With HSE06 on r2SCAN geometries, we obtain for an O atom (neighbours Ga at 1.88 Å (which has 4 O), Zn at 1.95 Å (4 O), In at 2.24 Å (5 O); 3.81 Å from the defect) at an O vacancy holding one H (charge -1; as H on metal; the missing O was bonded to 4 In; nearest metals In at 1.9 Å, In at 2.1 Å, In at 2.4 Å, In at 2.9 Å and Ga at 3.5 Å) in a-InGaZnO (In:Ga:Zn = 3:2:1) (remark: such values missed their lab check; a learned potential made the glass; it may ionize in a larger cell; metals trap two of the electrons, and in HSE06 such forms are almost never as stable as charge +1) a quadrupole coupling C_Q of ¹⁷O of 6.28 MHz and a field-gradient asymmetry η of 0.63.
With DFT-r2SCAN, we obtain for an O atom (bonded to 2 In and 1 Ga; 3.38 Å from the defect) at interstitial H (charge +1; as a hydroxyl; nearest metals Ga at 2.4 Å, In at 2.6 Å, Ga at 2.8 Å, Ga at 2.9 Å and In at 3.0 Å) in amorphous In-Ga-O with In:Ga = 2:1 (remark: such values missed their lab check; a learned potential made the glass) a quadrupole coupling C_Q of ¹⁷O of 4.44 MHz and a field-gradient asymmetry η of 0.20.
Calculations on an O atom (bonded to 2 Ga and 1 Zn at 1.83 to 1.97 Å) in a-InGaZnO (In:Ga:Zn = 1:4:1) (defect-free, quenched sample 5) with DFT-r2SCAN (remark: such values missed their lab check; a learned potential made the glass) yield a quadrupole coupling C_Q of ¹⁷O of 4.80 MHz and a field-gradient asymmetry η of 0.70.
With DFT-r2SCAN, we obtain for an O atom (bonded to 4 In at 2.11 to 2.25 Å) in a-InGaZnO (In:Ga:Zn = 10:1:1) (defect-free, quenched sample 7) (remark: such values missed their lab check; a learned potential made the glass) a quadrupole coupling C_Q of ¹⁷O of 2.73 MHz and a field-gradient asymmetry η of 0.73.